DFT results

[r2SCAN+rVV10] RhSeF [C2/m]: phonon free energy at 50 K = 41 meV atom⁻¹, phonon free energy at 100 K = 39 meV atom⁻¹, phonon free energy at 200 K = 25 meV atom⁻¹, phonon free energy at 298 K = 1 meV atom⁻¹, phonon free energy at 600 K = -112 meV atom⁻¹, phonon free energy at 1000 K = -322 meV atom⁻¹
[DFT (r2SCAN)] NaBaAlS3 [Pnma]: phonon free energy at 50 K = 37 meV atom⁻¹, phonon free energy at 100 K = 33 meV atom⁻¹, phonon free energy at 200 K = 15 meV atom⁻¹, phonon free energy at 298 K = -14 meV atom⁻¹, phonon free energy at 600 K = -142 meV atom⁻¹, phonon free energy at 1000 K = -372 meV atom⁻¹
[DFT (r2SCAN)] Ag2F3 [C2/c]: phonon free energy at 50 K = 32 meV atom⁻¹, phonon free energy at 100 K = 26 meV atom⁻¹, phonon free energy at 200 K = 2 meV atom⁻¹, phonon free energy at 298 K = -31 meV atom⁻¹, phonon free energy at 600 K = -177 meV atom⁻¹, phonon free energy at 1000 K = -428 meV atom⁻¹
[DFT (r2SCAN)] RuB2-type OsB2: phonon free energy at 50 K = 87 meV atom⁻¹, phonon free energy at 100 K = 86 meV atom⁻¹, phonon free energy at 200 K = 79 meV atom⁻¹, phonon free energy at 298 K = 67 meV atom⁻¹, phonon free energy at 600 K = -3 meV atom⁻¹, phonon free energy at 1000 K = -147 meV atom⁻¹
[r2SCAN+rVV10] Cs2O2 [Immm]: phonon free energy at 50 K = 34 meV atom⁻¹, phonon free energy at 100 K = 27 meV atom⁻¹, phonon free energy at 200 K = 3 meV atom⁻¹, phonon free energy at 298 K = -32 meV atom⁻¹, phonon free energy at 600 K = -182 meV atom⁻¹, phonon free energy at 1000 K = -438 meV atom⁻¹
[DFT (r2SCAN)] K2S2O7 [C2/c]: phonon free energy at 50 K = 86 meV atom⁻¹, phonon free energy at 100 K = 83 meV atom⁻¹, phonon free energy at 200 K = 70 meV atom⁻¹, phonon free energy at 298 K = 50 meV atom⁻¹, phonon free energy at 600 K = -42 meV atom⁻¹, phonon free energy at 1000 K = -217 meV atom⁻¹
[r2SCAN+rVV10] Ag2MgSnSe4 [I-42m]: phonon free energy at 50 K = 23 meV atom⁻¹, phonon free energy at 100 K = 16 meV atom⁻¹, phonon free energy at 200 K = -12 meV atom⁻¹, phonon free energy at 298 K = -51 meV atom⁻¹, phonon free energy at 600 K = -214 meV atom⁻¹, phonon free energy at 1000 K = -489 meV atom⁻¹
[r2SCAN+rVV10] Sb2F7 [P21/m]: phonon free energy at 50 K = 48 meV atom⁻¹, phonon free energy at 100 K = 45 meV atom⁻¹, phonon free energy at 200 K = 29 meV atom⁻¹, phonon free energy at 298 K = 4 meV atom⁻¹, phonon free energy at 600 K = -111 meV atom⁻¹, phonon free energy at 1000 K = -322 meV atom⁻¹